We ran LDA on polar orthorhombic ZrO2 (space group Pca2_1) with 6.25% of the cations replaced by Sr and 12.5% by Ta (stress-free, Zr26Ta4Sr2O64 SQS supercell, one configuration) (remark: not checked against measurements) and found that its tr(ε∞)/3 is 5.51.